DFT results

| formula | case | theory | remark | result |
|---|---|---|---|---|
| gas-phase reaction TeHPh → Te + C6H6 | - | r2SCAN-D4//PBE0-D3(BJ) | not checked against measurements; the products need a change of spin | HTS − H_reactants at 298 K, single step 116.5 kJ mol⁻¹ |
| gas-phase reaction Sc(NMe2)3 + NH3 → Sc(NH2)(NMe2)2 + HNMe2 | - | r2SCAN-D4//PBE0-D3(BJ) | not checked against measurements; the saddle lies below the separated products; the reactants first form a complex; the barrier from the reactants' complex may be much higher | HTS − ΣH(separated reactants) at 298 K, one step -58.4 kJ mol⁻¹ |
| gas-phase reaction AsH2(NMe2) → AsH3 + MeN=CH2 | - | ωB97M(2)//PBE0-D3(BJ) | not checked against measurements | HTS − H_reactants at 298 K, single step 341.2 kJ mol⁻¹ |
| gas-phase reaction Ge(OiPr)4 + HF → GeF(OiPr)3 + iPrOH | - | ωB97M(2)//PBE0-D3(BJ) | not checked against measurements; the barrier from the reactants' complex may be much higher | HTS − ΣH(separated reactants) at 298 K, one step 26.2 kJ mol⁻¹ |
| gas-phase reaction Ru(tmm)(CO)2 + Si(OH)(NH2)3 → RuH(OSi(NH2)3)(tmm)(CO)2 | second reactant: a molecular model of a silanol on nitride; surface modeled: silicon nitride; tmm: trimethylenemethane | PBE0-D3(BJ)//ωB97X-D3(BJ) | not checked against measurements; the saddle lies below the product | activation enthalpy at 298 K relative to the separated reactants on the singlet surface 83.1 kJ mol⁻¹ |
| gas-phase reaction Al(Me-amd)(CH3)2 → Al(CH3)3 + CH3NCNCH3 | Me-amd: N,N'-dimethylacetamidinate | r2SCAN+rVV10//PBE0-D3(BJ) | the same calculation in ωB97M-V missed its lab check on main-group barriers; the saddle lies below the separated products; a bond opens before this saddle, over an unknown barrier | transition-state enthalpy relative to reactants at 298 K, one step 233.4 kJ mol⁻¹ |
| gas-phase reaction Ge(OEt)4 → GeH(OEt)3 + MeCHO | - | ωB97M(2)//PBE0-D3(BJ) | not checked against measurements | HTS − H_reactants at 298 K, single step 257.8 kJ mol⁻¹ |
| the gas-phase reaction Rh(C5Me5)(CO)2 + H2 → RhH(CO)2 + C5Me5H | - | r2SCAN-D4//PBE0-D3(BJ) | not checked against measurements; the saddle lies below the separated products; oxidative addition wasn't searched | HTS − ΣH(separated reactants) at 298 K, one step 144.0 kJ mol⁻¹ |
| gas-phase abstraction Ir(EtCp)(chd) + H → Ir(cyclo[C(CH2CH2)CHCHCHCH])(chd) + H2 | chd: 1,3-cyclohexadiene | r2SCAN-D4//ωB97X-D3(BJ) | the same calculation in ωB97M-V missed its lab check on activation energies | enthalpy of activation at 298 K (doublet pathway, from separated reactants) 9.7 kJ mol⁻¹ |
| gas-phase reaction TeHEt → TeH2 + C2H4 | - | ωB97M(2)//PBE0-D3(BJ) | not checked against measurements | HTS − H_reactants at 298 K, single step 226.8 kJ mol⁻¹ |
| gas-phase reaction Si(NMe2)3(OtBu) → Si(NMe2)3(OH) + Me2C=CH2 | - | CCSD(T)//PBE0-D3(BJ) | not checked against measurements | HTS − H_reactants at 298 K, single step 246.3 kJ mol⁻¹ |
| gas-phase reaction Al(OtBu)3 + H2S → Al(OtBu)2(SH) + tBuOH | - | ωB97M(2)//PBE0-D3(BJ) | not checked against measurements; the saddle lies below the separated products; the reactants first form a complex; the barrier from the reactants' complex may be much higher | HTS − ΣH(separated reactants) at 298 K, one step -21.1 kJ mol⁻¹ |
| the gas-phase reaction BCl2(OiPr) → BCl2(OH) + propene | - | ωB97M(2)//PBE0-D3(BJ) | not checked against measurements | HTS − H_reactants at 298 K, single step 232.1 kJ mol⁻¹ |
| the gas-phase reaction SnCp2 + H2O → SnCp(OH) + CpH | - | CCSD(T)//PBE0-D3(BJ) | not checked against measurements; the barrier from the reactants' complex may be much higher | HTS − ΣH(separated reactants) at 298 K, one step 55.6 kJ mol⁻¹ |
| gas-phase reaction HfCl4 + Si(OH)(OSiH3)3 → Hf(OH)Cl3 + SiCl(OSiH3)3 | second reactant: a molecular model of a lone silanol; surface modeled: silica | ωB97M-V//ωB97X-D3(BJ) | not checked against measurements; the saddle lies below the separated products; another of the model's groups binds in the highest saddle, which may lie too low | activation enthalpy at 298 K relative to the separated reactants on the singlet surface 1.9 kJ mol⁻¹ |
| gas-phase reaction Ta(OtBu)5 → Ta(OH)(OtBu)4 + Me2C=CH2 | - | PBE0-D3(BJ)//ωB97M-V | not checked against measurements | HTS − H_reactants at 298 K, single step 198.9 kJ mol⁻¹ |
| gas-phase reaction SnH3(NEt2) → SnH2 + HNEt2 | - | CCSD(T)//PBE0-D3(BJ) | not checked against measurements | HTS − H_reactants at 298 K, single step 178.4 kJ mol⁻¹ |
| bimolecular gas-phase abstraction step H + RuCl₄ → RuCl₃ + HCl | - | PBE0-D3(BJ)//ωB97X-D3(BJ) | the same calculation in ωB97M-V missed its lab check on activation energies; a ground state's spin is unsure; a far lower saddle may exist | enthalpy of activation at 298 K (doublet pathway, from separated reactants) -127.8 kJ mol⁻¹ |
| gas-phase reaction TaO(OiPr)3 → Ta(O)H(OiPr)2 + Me2CO | - | r2SCAN-D4//PBE0-D3(BJ) | not checked against measurements; the saddle lies below the separated products | HTS − H_reactants at 298 K, single step 179.9 kJ mol⁻¹ |
| the gas-phase reaction cyclo[C(CH2CH3)(SiH3)CHCHCHCH] → cyclo[C(CHCH3)CHCHCHCH] + SiH4 | - | r2SCAN+rVV10//PBE0-D3(BJ) | the same calculation in ωB97M-V missed its lab check on main-group barriers | transition-state enthalpy relative to reactants at 298 K, one step 261.7 kJ mol⁻¹ |
| gas-phase reaction TiCp2Me2 + NH3 → TiCpMe2(NH2) + CpH | - | ωB97M-V//PBE0-D3(BJ) | not checked against measurements; the barrier from the reactants' complex may be much higher | HTS − ΣH(separated reactants) at 298 K, one step 143.5 kJ mol⁻¹; ΔG‡ (298 K, 1 bar), one step, relative to separated reactants 183 kJ mol⁻¹; ΔG‡ (500 K, 1 bar), one step, relative to separated reactants 212 kJ mol⁻¹; ΔG‡ (700 K, 1 bar), one step, relative to separated reactants 240 kJ mol⁻¹ |
| the gas-phase reaction SbH2(NEt2) → SbH2(NHEt) + C2H4 | - | ωB97M-V//PBE0-D3(BJ) | not checked against measurements | HTS − H_reactants at 298 K, single step 262.1 kJ mol⁻¹; Gibbs free energy of activation at 298 K and 1 bar (one step) 262 kJ mol⁻¹; Gibbs free energy of activation at 500 K and 1 bar (one step) 262 kJ mol⁻¹; Gibbs free energy of activation at 700 K and 1 bar (one step) 262 kJ mol⁻¹ |
| gas-phase reaction AlH2(dmap) → AlH2(CH3N(CH2)CH3) + CH3CHO | dmap: 1-dimethylamino-2-propoxide | PBE0-D3(BJ) | the same calculation in ωB97M-V missed its lab check on main-group barriers; the saddle lies below the separated products | transition-state enthalpy relative to reactants at 298 K, one step 243.6 kJ mol⁻¹; one-step entropy of activation (298 K, 1 bar) 19 J/(mol K) |
| the gas-phase protolysis SiF4 + CH3OH → SiF3OCH3 + HF | - | PW6B95-D3(BJ)//ωB97X-D3(BJ) | the same calculation in ωB97M-V missed its lab check on activation energies | activation enthalpy at 298 K relative to the separated reactants on the singlet surface 74.5 kJ mol⁻¹ |